DFT results

Within PBEsol ΔSCF on r2SCAN+rVV10 geometries, a surface N atom (bonded to 3 Si; 2.0 Å below the adsorbate-free surface's top heavy atom; N-Si 1.75 to 1.77 Å) beside intact adsorbed Hf(NMe2)4 on bare β-Si3N4(10-10) (coverage 0.76 per nm²) (remark: its lab check passed, but had no case like this; at best metastable, as a reacted form is lower; a bond of the surface opens) is found to have a N 1s core ionization energy (relative to the vacuum level of the surface with no adsorbate, calibrated using one experimental peak) of 403.42 eV and a N 1s binding energy shift relative to the substrate peak of -0.24 eV.
Within HSE06 ΔSCF on r2SCAN+rVV10 geometries, an N atom (in a molecule with no bond to the surface; bonded to H and 2 C) of intact adsorbed pyrrole on amorphous HfO2 with 6.7 OH per nm² (coverage 0.84 per nm²) (remark: its lab check passed, but had no case like this; one small patch, and a learned potential made the glass) is found to have a N 1s core ionization energy (relative to the vacuum level of the surface with no adsorbate, calibrated using one experimental peak) of 405.28 eV.